First-principles data

According to r2SCAN meta-GGA, Al1 Ru1 (No. 221) (in compression along [111], other stresses relaxed) (remark: past the first instability in r2SCAN) has a bond distance r_Ru–Al (bond stretched most by the load, compressive strain 12%) of 2.620 Å, a bond distance r_Ru–Al (bond stretched most by the load, compressive strain 14%) of 2.629 Å, a bond distance r_Ru–Al (bond stretched most by the load, compressive strain 16%) of 2.639 Å, a bond distance r_Ru–Al (bond stretched most by the load, compressive strain 18%) of 2.652 Å, a bond distance r_Ru–Al (bond stretched most by the load, compressive strain 20%) of 2.667 Å and a bond distance r_Ru–Al (bond stretched most by the load, compressive strain 22%) of 2.681 Å.